According to HSE06+D3(BJ), an O vacancy near the interface of amorphous Al2O3 on monolayer MoS2 (4.4 Å into the amorphous Al2O3 from interface 1, at a site bonded to 3 Al) (remark: one site in one model; one charge is only metastable; not converged with the cell's size; this method missed its lab check) has an Et − EV (+1/0, ML MoS2) of 2.41 eV, an adiabatic (+1/0) trap level below the monolayer MoS2 conduction band of -0.29 eV, an Et − Ev (+1/0), a-Al2O3 of 3.15 eV and a thermodynamic transition level (+1/0), energy below the conduction band minimum of amorphous Al2O3 of 2.29 eV.
According to TASK, an O(Hf)2 dangling-bond defect near the a-HfO2/ML-MoS2 interface (in the amorphous HfO2, 1.4 Å away from interface 2) (remark: one site in one model; one charge is only metastable; the same calculation in HSE06 missed its lab check) has an Et − EV (+1/0, ML MoS2) of -0.37 eV.
At the r2SCAN+rVV10 level, H at an interstitial site near the interface between the MoS2 monolayer and its amorphous SiO2 overlayer (0.4 Å into monolayer MoS2 from interface 1, bonded to 1 O in charge state +1 and to 1 H in charge state -1) (remark: one site in one model; a metastable level in HSE06; includes a wider rearrangement of the stack; its depth differs with its charge; the same calculation in HSE06 missed its lab check) shows an Et − EV (+1/0, ML MoS2) of 1.57 eV.